At the PBEsol level, Ba2ZrSnO6 [#123] (+1% uniaxial strain along [100], other dimensions held) (remark: doubtful) shows a direction-averaged hole mass mh (harmonic mean) of 1.326 mₑ.

At the GFN1-xTB (tight binding) level, ZrGeSi4N8 [#82] (remark: doubtful) shows a direction-averaged hole mass mh (harmonic mean) of 7.674 mₑ.

At the PBEsol level, YSi2NbO8 [#82] (+1.5% biaxial strain in the (100) plane) shows a direction-averaged hole mass mh (harmonic mean) of 1.418 mₑ, a strain-induced change in total energy of 4.361 meV atom⁻¹ and an avg. in-plane stress (+ = tension) of 4.889 GPa.

According to PBE, Cs3As5O9 [#157] has a direction-averaged hole mass mh (harmonic mean) of 1.978 mₑ.

According to PBE, cubic perovskite lanthanum aluminium oxide (-1.5% uniaxial strain along [110]) (remark: doubtful) has a direction-averaged hole mass mh (harmonic mean) of 0.922 mₑ.

According to AM05, ZrSi3O8 [#42] (remark: doubtful) has a direction-averaged hole mass mh (harmonic mean) of 1.991 mₑ.

At the RPBE level, anatase titanium(IV) oxide (+0.5% biaxial strain in the (110) plane) (remark: doubtful) shows a direction-averaged hole mass mh (harmonic mean) of 1.537 mₑ. In the lab, unstrained TiO2 (anatase, I41/amd) shows a hole mass of 0.8 m_e.

According to PBE, Li2VNbO6 [#83] has a direction-averaged hole mass mh (harmonic mean) of 1.810 mₑ.

At the GLLB-SC level, W2Mo2S3Se5 [P3m1] (-2% biaxial strain in the (0001) plane) shows a direction-averaged hole mass mh (harmonic mean) of 1.251 mₑ.

According to PBEsol, K5AuO2I2 [#55] (at 1 GPa) (remark: doubtful: the result may have an error that comes from the set-up or the analysis) has a direction-averaged hole mass mh (harmonic mean) of 6.192 mₑ.

According to PBE, SnS2 [Fd-3m] has a direction-averaged hole mass mh (harmonic mean) of 0.809 mₑ.

At the rev-vdW-DF2 level, Zn2STe [#115] (-2.25% biaxial strain in the (110) plane, other dimensions held) shows a direction-averaged hole mass mh (harmonic mean) of 0.218 mₑ, a strain-induced change in total energy of 9.965 meV atom⁻¹ and an avg. in-plane stress (+ = tension) of -2.961 GPa.

At the LDA level, SrPbTi2O6 [#121] (remark: doubtful) shows a direction-averaged hole mass mh (harmonic mean) of 1.052 mₑ.

At the PBEsol level, CdZn3SeTe3 [P3m1] (at 3 GPa) (remark: doubtful: the gap is so narrow that the bands may be inverted) shows a direction-averaged hole mass mh (harmonic mean) of 0.213 mₑ.

According to rVV10, GeSc3SbS7 [#156] has a direction-averaged hole mass mh (harmonic mean) of 0.712 mₑ.

At the r²SCAN level, CdHgZn2S4 [#8] (-3.6% biaxial strain in the (010) plane, other dimensions held) shows a direction-averaged hole mass mh (harmonic mean) of 0.434 mₑ, a strain-induced change in total energy of 31.45 meV atom⁻¹ and an avg. in-plane stress (+ = tension) of -6.479 GPa.